formula & case & method & remark & result \\
\hline
AlN(0001), with NH2 on three in four of the top Al atoms and NH3 on the rest, carrying the product of N-H* + Ru(EtCp)(NC4H4) → N-Ru(EtCp)* + pyrrole & H2 adsorbed, 1.00 nm² cell & rev-vdW-DF2//r2SCAN+rVV10 & not checked against measurements; the polar slab has an unscreened field; the precursor's own reaction is doubtful & E$_{ads}$ of the molecule (negative = bound) -0.08 eV \\
adsorbate-free amorphous HfO$_2$ & reaction [C6H5N]H* + Hf(NMe2)4 → [C6H5N]Hf(NMe2)3* + HNMe2 (Hf(NMe2)4 = tetrakis(dimethylamido)hafnium) at a full inhibitor layer of aniline (bound by aniline → C6H6N* + H*; 1.7 per nm²), less one molecule per cell,, 1.19 nm² cell, gas at 10 Pa & transition-state theory on optB88-vdW//r2SCAN+rVV10 & not checked against measurements; one patch of a glass that a learned potential made; the reference layer relaxed to a lower form; with estimated vibrations & base-10 logarithm of the per-site net rate in s⁻¹ at 150 °C, assuming no competing reactions -1.2; base-10 logarithm of the per-site net rate in s⁻¹ at 250 °C, assuming no competing reactions 1.5; base-10 logarithm of the per-site net rate in s⁻¹ at 350 °C, assuming no competing reactions 3.3 \\
Ru(10$\bar{1}$0) (clean surface) & reaction Hf(NMe2)4 → C8H23HfN4* + H* (by C-H scission; Hf(NMe2)4 = tetrakis(dimethylamido)hafnium) at a full inhibitor layer of (dimethylamino)trimethylsilane (bound by SiMe3(NMe2) → SiC5H14N* + ½ H2; 2.2 per nm²), 0.92 nm² cell & rev-vdW-DF2//r2SCAN+rVV10 & not checked against measurements; its electronic state is in doubt; r2SCAN+rVV10's magnetism here may be an artefact & E$_{TS}$ − E(separated reactants) -0.07 eV; change in transition-state energy on inhibition, inhibited minus uninhibited, most favourable site on each surface 3.78 eV; ΔE, separated reactants → adsorbed products -0.37 eV \\
W(110) (clean surface) & reaction Si(OH)(OtBu)3 → Si(OH)(OtBu)2* + OtBu* (Si(OH)(OtBu)3 = tris(tert-butoxy)(hydroxy)silane) at a full inhibitor layer of (dimethylamino)trimethylsilane (bound by SiMe3(NMe2) → SiC5H14N* + ½ H2; 2.0 per nm²), less one molecule per cell,, 1.48 nm² cell & r2SCAN+rVV10 & not checked against measurements & ΔE, separated reactants → adsorbed products -0.35 eV \\
clean TiN(100) & reaction Mo(CO)6 → Mo(CO)5* + CO* at a full inhibitor layer of methanethiol (bound by MeSH → CH3S* + ½ H2; 6.2 per nm²), less one molecule per cell,, 1.78 nm² cell & r2SCAN+rVV10 & not checked against measurements & E$_{TS}$ − E(separated reactants) 1.05 eV; activation barrier from the adsorbed state 1.43 eV; change in transition-state energy on inhibition, inhibited minus uninhibited, most favourable site on each surface 2.13 eV; ΔE, separated reactants → adsorbed products 0.19 eV \\
methylated amorphous SiO2 (a model of SiOCH), with 2.8 Si-CH3 and 1.4 OH per nm² & reaction O-[C3H9Si]* + Si(OH)(OtBu)3 → O-Si(OtBu)3* + [C3H9Si]OH (Si(OH)(OtBu)3 = tris(tert-butoxy)(hydroxy)silane) at a full inhibitor layer of (dimethylamino)trimethylsilane (bound by SiMe3(NMe2) + H* → SiC3H9* + C2H7N; 0.7 per nm²), 1.45 nm² cell, gas at 10 Pa & transition-state theory on rev-vdW-DF2//r2SCAN+rVV10 & not checked against measurements; a higher saddle may lie on the way; from a constrained structure, not a true saddle; one patch of a glass that a learned potential made; the slab may have a lower form; with estimated vibrations & base-10 logarithm of the per-site net rate in s⁻¹ at 150 °C, assuming no competing reactions -33.3; base-10 logarithm of the per-site net rate in s⁻¹ at 250 °C, assuming no competing reactions -27.6; base-10 logarithm of the per-site net rate in s⁻¹ at 350 °C, assuming no competing reactions -23.8 \\
Cu(111) (clean surface) & triisobutylaluminium adsorbed on a full inhibitor layer of aniline (bound by aniline → C6H6N* + ½ H2; 5.4 per nm²), less one molecule per cell,, 1.48 nm² cell, gas at 10 Pa & transition-state theory on r2SCAN+rVV10 & not checked against measurements; with estimated vibrations & log10 of the equilibrium fractional coverage by the intact molecule at 250 °C, ignoring reactions -9.9 \\
a-Si$_3$N$_4$ slab terminated by NH$_2$ (4.3 nm⁻²) and NH (4.3 nm⁻²) & reaction [C2H4S2]H* + Ru(EtCp)2 → [C2H4S2]Ru(EtCp)* + EtCpH (Ru(EtCp)2 = bis(ethylcyclopentadienyl)ruthenium) at a full inhibitor layer of 1,2-ethanedithiol (bound by ethanedithiol + NH2* → C2H5S2* + NH3; 3.4 per nm²), less one molecule per cell,, 1.16 nm² cell & ωB97M-V//r2SCAN+rVV10 & not checked against measurements; its edge-sharing tetrahedra may be unusually reactive; one patch of a glass that a learned potential made; the reference layer relaxed to a lower form; the slab has a lower form & ΔE, separated reactants → adsorbed products -0.09 eV; reaction energy including product desorption, relative to the separated reactants 1.99 eV \\
Mo(110) surface covered by half a monolayer of oxygen on triply coordinated sites in a (2×1) pattern & reaction Ru(tmm)(CO)3 → C7H5O3Ru* + H* (by C-H scission, on the surface's metal atoms; Ru(tmm)(CO)3 = tricarbonyl(trimethylenemethane)ruthenium), 1.12 nm² cell, gas at 10 Pa & transition-state theory on r2SCAN+rVV10 & this method missed its lab check on sticking probabilities; a lower, reacted state exists; the saddle may be that of another motion & Arrhenius activation energy E$_a$ with the adsorbed state as initial state, T = 250 °C 1.06 eV; log10 A (s⁻¹), reaction from the adsorbed state, 250 °C 14.2; log10 of the first-order rate constant for reaction of the adsorbed species, in s⁻¹, at 250 °C 4.0; log10 k$_r$ (reverse reaction, k$_r$ in s⁻¹) at 250 °C 1.9; log10 of the reaction probability at 250 °C -5.7 \\
non-crystalline Al$_2$O$_3$ with an areal fluorine density of 7.2 atoms nm⁻² & reaction F* + Hf(MeCp)2Me(OMe) → Me* + Hf(MeCp)2F(OMe) (Hf(MeCp)2Me(OMe) = methoxo(methyl)bis(methylcyclopentadienyl)hafnium), 2.22 nm² cell & rev-vdW-DF2//r2SCAN+rVV10 & r2SCAN+rVV10 missed its lab check on barriers; a lower path may exist; an unconfirmed saddle; one patch of a glass that a learned potential made; the slab has a lower form & activation barrier from the adsorbed state 1.49 eV; E$_{TS}$ − E(separated reactants) -0.50 eV \\